- CuAl2 in I4/mcm, free-standing 0.49 nm diameter [110] nanowire, 11 atoms per repeat, as Al7Cu4: RPBE on rescaled r²SCAN geometries (remark: this method missed its lab check on elements' work functions; partly reconstructed from the ideal cut) Φ 4.07 eV
- molybdenum (111) surface with adsorbed NO, 1.2 nm² cell: rev-vdW-DF2 (remark: the surface itself rearranges; at best metastable in rev-vdW-DF2) φ (coverage 11.6 nm⁻²) 6.13 eV, average Bader charge per adsorbate at a coverage of 11.6 nm⁻² -1.01 e, φ (coverage 15.0 nm⁻²) 6.06 eV, average Bader charge per adsorbate at a coverage of 15.0 nm⁻² -0.97 e
- initially clean Ir(111) after adsorption of 3.9 Cl atoms per nm², 0.76 nm² cell: RPBE//r²SCAN+rVV10 (remark: r2SCAN+rVV10 missed its lab check on level shifts) electron work function 4.77 eV, ΔΦ relative to the unmodified surface -0.59 eV
- an adlayer of acac on Cu(111), 1.41 nm² cell, acac: acetylacetonate: rev-vdW-DF2 φ (coverage 0.7 nm⁻²) 4.09 eV, average Bader charge per adsorbate at a coverage of 0.7 nm⁻² -0.70 e, φ (coverage 1.4 nm⁻²) 3.68 eV, average Bader charge per adsorbate at a coverage of 1.4 nm⁻² -0.71 e, φ (coverage 2.1 nm⁻²) 3.52 eV, average Bader charge per adsorbate at a coverage of 2.1 nm⁻² -0.71 e
- acac-covered Ru(0001), 1.02 nm² cell, acac: acetylacetonate: rev-vdW-DF2 φ (coverage 3.9 nm⁻²) 2.83 eV, average Bader charge per adsorbate at a coverage of 3.9 nm⁻² -0.73 e, φ (coverage 4.9 nm⁻²) 4.27 eV, average Bader charge per adsorbate at a coverage of 4.9 nm⁻² -0.55 e
- atomic chlorine adsorbed as a layer on Si-terminated Mo$_{3}$Si(110), 1.35 nm² cell: rev-vdW-DF2 φ (coverage 5.9 nm⁻²) 5.25 eV, average Bader charge per adsorbate at a coverage of 5.9 nm⁻² -0.63 e, φ (coverage 7.4 nm⁻²) 5.65 eV, average Bader charge per adsorbate at a coverage of 7.4 nm⁻² -0.63 e, φ (coverage 8.9 nm⁻²) 5.84 eV, average Bader charge per adsorbate at a coverage of 8.9 nm⁻² -0.60 e
- an adlayer of WCp on Si-terminated tetragonal WSi2(112), 1.66 nm² cell: rev-vdW-DF2 (remark: the surface itself rearranges; at best metastable in rev-vdW-DF2; a forced packing, past saturation) φ (coverage 5.4 nm⁻²) 3.30 eV, average Bader charge per adsorbate at a coverage of 5.4 nm⁻² -0.07 e
- nickel monosilicide in No. 62, unsupported (001) film with a thickness of 0.56 nm, made, 8 atomic layers, both faces Si-terminated and cut 0.59 Å above the next Ni layer: r²SCAN (remark: this method missed its lab check on elements' work functions) Φ 4.33 eV
- initially clean Al(111) after adsorption of 3.6 Br atoms per nm², 0.83 nm² cell: rev-vdW-DF2//r²SCAN+rVV10 (remark: r2SCAN+rVV10 missed its lab check on level shifts) electron work function 5.07 eV, ΔΦ relative to the unmodified surface 0.83 eV
- NiAl in Pm-3m, free-standing 0.91 nm diameter [100] nanowire, 16 atoms per repeat, as Al8Ni8: r²SCAN (remark: this method missed its lab check on elements' work functions; magnetic here, unlike the bulk, perhaps spuriously) Φ 4.51 eV
- an adlayer of atomic Si on Mo/Si-terminated tetragonal MoSi2(110), 1.25 nm² cell: rev-vdW-DF2 (remark: at best metastable in rev-vdW-DF2) φ (coverage 15.2 nm⁻²) 4.41 eV, average Bader charge per adsorbate at a coverage of 15.2 nm⁻² -0.01 e, φ (coverage 16.0 nm⁻²) 4.27 eV, average Bader charge per adsorbate at a coverage of 16.0 nm⁻² -0.02 e, φ (coverage 16.8 nm⁻²) 4.23 eV, average Bader charge per adsorbate at a coverage of 16.8 nm⁻² -0.02 e
- TiSi2 in Fddd, free-standing 0.62 nm thick (010) film, with a the shortest axis and c the longest, 9 atomic layers, both faces Si-terminated and cut 0.72 Å above the next Ti layer: r²SCAN (remark: this method missed its lab check on elements' work functions) Φ 4.60 eV